[r²SCAN] RhAuZn2 (P4/mmm, No. 123): elastic constant C11 = 248 GPa, elastic constant C12 = 126 GPa, elastic constant C13 = 142 GPa, elastic constant C33 = 208 GPa, elastic constant C44 = 86.0 GPa, elastic constant C66 = 87.8 GPa
[r2SCAN+rVV10] C3H10CdNO7P (Cc, No. 9): elastic constant C11 = 47.7 GPa, elastic constant C12 = 23.0 GPa, elastic constant C13 = 24.8 GPa, elastic constant C22 = 61.0 GPa, elastic constant C23 = 33.9 GPa, elastic constant C33 = 72.4 GPa
[r²SCAN] CaSc3Ga4 (P4/mmm, No. 123): elastic constant C11 = 144 GPa, elastic constant C12 = 7.6 GPa, elastic constant C13 = 61.0 GPa, elastic constant C33 = 92.9 GPa, elastic constant C44 = 66.6 GPa, elastic constant C66 = 14.1 GPa
[r²SCAN] Sc6Co5 (Immm): elastic constant C44 = 30.6 GPa, elastic constant C55 = 69.1 GPa, elastic constant C66 = 31.9 GPa
[r²SCAN] lutetium pyrogermanate (Lu2Ge2O7) (C2/m, No. 12): elastic constant C44 = 69.0 GPa, elastic constant C55 = 71.8 GPa, elastic constant C66 = 52.9 GPa, elastic constant C15 = -10.7 GPa, elastic constant C25 = 36.0 GPa, elastic constant C35 = 13.2 GPa
[r2SCAN+rVV10] C16H10O2S (P-1): elastic constant C11 = 23.6 GPa, elastic constant C12 = 6.7 GPa, elastic constant C13 = 13.8 GPa, elastic constant C22 = 30.2 GPa, elastic constant C23 = 7.8 GPa, elastic constant C33 = 17.7 GPa
[r²SCAN] La5RuGe2 (Pbam): elastic constant C44 = 34.0 GPa, elastic constant C55 = 20.5 GPa, elastic constant C66 = 25.8 GPa
[r²SCAN] copper cadmium germanium selenide (Cu2CdGeSe4) (Pc, No. 7): elastic constant C46 = -0.7 GPa
[r2SCAN+U] Ba3Fe2O8 (C2/m, No. 12): elastic constant C11 = 110 GPa, elastic constant C12 = 50.8 GPa, elastic constant C13 = 62.3 GPa, elastic constant C22 = 100 GPa, elastic constant C23 = 58.8 GPa, elastic constant C33 = 136 GPa
[r²SCAN] BaSr(SO3)2 (C2/c): elastic constant C44 = 21.2 GPa, elastic constant C55 = 17.5 GPa, elastic constant C66 = 31.5 GPa, elastic constant C15 = 9.5 GPa, elastic constant C25 = -5.3 GPa, elastic constant C35 = 13.2 GPa
[r²SCAN] Zr4Ru7Ge6 (Im-3m, No. 229): elastic constant C11 = 358 GPa, elastic constant C12 = 124 GPa, elastic constant C44 = 115 GPa
[r²SCAN] Cu5Ag (P4/mmm): elastic constant C11 = 214 GPa, elastic constant C12 = 95.5 GPa, elastic constant C13 = 140 GPa, elastic constant C33 = 162 GPa, elastic constant C44 = 79.6 GPa, elastic constant C66 = 41.8 GPa
[r²SCAN] Sc5P3 (P63/mcm, No. 193): elastic constant C11 = 222 GPa, elastic constant C12 = 66.3 GPa, elastic constant C13 = 51.6 GPa, elastic constant C33 = 172 GPa, elastic constant C44 = 69.3 GPa
[r2SCAN+rVV10] Ag2SnTeSe2 (Cmc21, No. 36): elastic constant C44 = 9.2 GPa, elastic constant C55 = 8.9 GPa, elastic constant C66 = 9.2 GPa
[r²SCAN] CuScSnS3 (P21/m, No. 11): elastic constant C46 = 2.2 GPa
[r2SCAN+rVV10] cesium monoantimonide (CsSb) (P212121, No. 19): elastic constant C11 = 26.4 GPa, elastic constant C12 = 8.6 GPa, elastic constant C13 = 8.8 GPa, elastic constant C22 = 19.9 GPa, elastic constant C23 = 12.1 GPa, elastic constant C33 = 21.4 GPa